Calculated properties

compound  space group  system  theory  total spin moment per cell [μ_B]
SrSnF6  R-3  neutral missing fluorine atom, 32-atom cell  r2SCAN+rVV10  1